With HISS, we obtain for a thin film exposing the (0001) face of Fe7Ni2 (~7 Å thick ({111} of the parent cubic lattice)) a magnetic moment per atom of 2.56 Bohr magnetons per atom.